Compound  System  Theory  Remark  QCC C_Q for In-115 [MHz]  η (EFG)
amorphous InGaZnO4 generated with a cooling rate of 3 K/ps  In atom (with a share of the trapped electrons; neighbours O at 2.16, 2.26 and 2.43 Å; nearest metal Zn at 2.92 Å; 3.52 Å from the defect) at interstitial H (charge -1; as a hydroxyl; nearest metals Ga at 2.4 Å, In at 2.7 Å, Ga at 2.7 Å, In at 2.9 Å and Ga at 3.2 Å)  LAK on r2SCAN geometries  such values missed their lab check, which had only other elements; a learned potential made the glass; it may ionize in a larger cell; metals trap two of the electrons, and in HSE06 such forms are almost never as stable as charge +1  -299  0.49